Simulation summary

PBEsol gives AuMo2C in R-3m, rhombohedral (on the lattice of Nb2AuC) a resistivity–mean free path product in the basal plane of 10.68 10⁻¹⁶ Ω m² and a ρλ figure of merit for c-axis transport of 8.907 10⁻¹⁶ Ω m².